Compound & Space group & System & Functional & Remark & Result & experiment \\
\hline
Ag$_2$SiSe$_3$ & P2$_1$/c, #14 & - & HISS+SOC & - & computed bandgap 2.2 eV & - \\
RbGaBiH & P3m1 & neutral H vacancy, 36-atom cell & DFT (PBEsol) & - & computed energy gap between occupied and unoccupied states 0.000 eV & - \\
Zr$_2$Cu$_2$Si$_2$AsP & P4mm, #99 & neutral missing As atom, 32 atoms per supercell & DFT (r2SCAN) & - & density of states within about 0.4 eV of the Fermi energy 0.222 states/eV per atom & - \\
IrPb$_4$ & P4/nbm, #125 & - & PET-MAD-S 1.6 (machine-learned potential) & - & incompressibility 46 GPa & - \\
ScPdGa & Pnma, #62 & (001) facet, t$_{film}$ = 7.5 Å & SOGGA & doubtful: it includes the strain energy of another functional's geometry & γ$_{surf}$ 2.0 J/m^2 & - \\
La$_2$Pt$_2$SiGe$_3$ & Amm2, #38 & - & PET-MAD-S 1.6 (machine-learned potential) & - & isotropic shear modulus μ (Hill approximation) 40.03 GPa; VRH-averaged elastic modulus E 104.7 GPa; maximum zone-centre vibrational frequency of the computational cell 330.0 cm-1; alloy formation enthalpy from the Cmcm parent compounds LaPtGe$_2$ and LaPtSi$_2$ 23.65 meV atom⁻¹; VRH Poisson's ratio 0.307; longitudinal wave velocity of the polycrystalline aggregate 3.975 km/s & - \\
TaNbMoMn & F$\bar{4}$3m, #216 & (110) facet, t$_{film}$ = 11.0 Å & hybrid DFT (HSE06) & - & density of states within about 0.2 eV of the Fermi energy 0.469 states/eV per atom; spin polarization P close to the Fermi level -29.87 %; maximum site-projected spin moment 4.050 μB & - \\
Co5InAl4 & P4/mmm & (101) surface, 11.1 Å film & HISS & - & computed bandgap 0.0 eV & - \\
SrSbO$_3$ & C2/m, #12 & - & hybrid DFT (HSE06) & - & E$_{form}$ -2.1 eV per atom & - \\
wolframite-type nickel(II) molybdate & - & (001) facet, t$_{film}$ = 9.7 Å & DFT (r2SCAN) & not the ground state; doubtful: it includes the strain energy of another functional's geometry & γ$_{surf}$ 1.2 J/m^2 & - \\
LaLuAl$_2$O$_6$ & Imm2, #44 & neutral missing Lu atom, 40 atoms per supercell & hybrid DFT (HSE06) & - & computed maximum bandgap in the neighbourhood of the Fermi energy 5.112 eV; computed energy gap between occupied and unoccupied states 0.483 eV; total magnetization of the cell 3 μB; maximum site-projected spin moment 0.590 μB & - \\
HfTaSSe$_3$ & P3m1, #156 & neutral missing Hf atom, 24 atoms per supercell & r2SCAN+D3(BJ) & - & density of states within about 0.4 eV of the Fermi energy 0.602 states/eV per atom & - \\
PtNi$_2$Cu$_3$ & Cm, #8 & (010) facet, t$_{film}$ = 6.5 Å & HSE03 & doubtful: it includes the strain energy of another functional's geometry & γ$_{surf}$ 1.1 J/m^2 & - \\
yttrium orthoscandate & Pmn2$_1$, #31 & - & DSH & - & computed bandgap 4.9 eV & YScO3 (phase not stated): band gap = 5.8 eV (film, co-sputtered on Ge) \\
AuInSn & F$\bar{4}$3m, #216 & (110) facet, t$_{film}$ = 11.7 Å & SCAN+rVV10 & - & work function Φ 4.5 eV & - \\
Nb$_2$Mo & I4/mmm, #139 & (001) facet, t$_{film}$ = 9.7 Å & DFT (r2SCAN) & - & computed bandgap 0.0 eV & - \\
SrLaTi$_2$O$_6$ & Pmn2$_1$, #31 & substitutional N impurity at the O site (site 3 of 4), 1 in every 24 substituted & DFT (r2SCAN) & - & lattice parameter a 7.794 Å; lattice parameter b 5.555 Å; c-axis lattice parameter 5.567 Å; mean distance between the dopant and its 2 nearest neighbours 1.919 Å; lattice volume change on a per-atom basis -0.076 % & - \\
Pt$_2$Si$_3$ & P6$_3$/mmc, #194 & substitutional Co impurity at the Si site (4-fold site), 1 in every 18 substituted & DFT (r2SCAN) & - & energy of substitution 1.2 eV & - \\
PtPdCu$_2$ & Fm$\bar{3}$m, #225 & (110) facet, t$_{film}$ = 10.5 Å & hybrid DFT (HSE06) & - & computed bandgap 0.0 eV & - \\
SrIn5 & P6/mmm & - & BLYP & - & computed bandgap 0.0 eV & - \\
Y10Ga3Bi3 & P-62m & neutral Y vacancy (next to 2 Bi, 3 Ga and 10 Y), 32-atom cell, from the pure elements & BEEF-vdW & doubtful: it includes the strain energy of another functional's geometry & formation energy 3.1 eV & - \\
MnFeNi$_2$ & Pmmm, #47 & (110) facet, t$_{film}$ = 8.1 Å & DFT (PBEsol) & not the ground state & total magnetic moment per atom 1.8 μB per atom & - \\
MnIrSi$_2$ & C2/m, #12 & - & hybrid DFT (HSE06) & - & θ$_D$ from elastic constants 417.3 K & - \\
Cu$_3$ScIn$_2$O$_6$ & C2/m, #12 & - & AM05 & - & isotropic shear modulus μ (Hill approximation) 33.42 GPa; VRH-averaged elastic modulus E 92.26 GPa; VRH Poisson's ratio 0.380; longitudinal wave velocity of the polycrystalline aggregate 5.492 km/s; transverse wave speed c$_T$ in a polycrystalline solid 2.415 km/s; θ$_D$ from elastic constants 340.5 K & - \\